- Y-Rh-Pt compound YRhPt (Imma, no. 74): DFT (r2SCAN) yttrium 4d occupation number per atom 2.1, barycentre of the filled part of the Y 4d band referenced to the Fermi energy -2.91 eV, rhodium 4d occupation number per atom 8.3, barycentre of the filled part of the Rh 4d band referenced to the Fermi energy -2.58 eV, platinum 5d occupation number per atom 8.9, barycentre of the filled part of the Pt 5d band referenced to the Fermi energy -3.86 eV
- AuSbO4 (C2/c): DFT (r2SCAN) gold 5d occupation number per atom 8.8, normalized first moment of the occupied Au 5d projected density of states about the VBM -3.35 eV, antimony 5s occupation number per atom 0.8, normalized first moment of the occupied Sb 5s projected density of states about the VBM -8.14 eV, antimony 5p occupation number per atom 1.1, normalized first moment of the occupied Sb 5p projected density of states about the VBM -4.87 eV